- CdZnH2F2 (Cmmm): GGA-PBEsol cell volume per atom 11.5 Å³/atom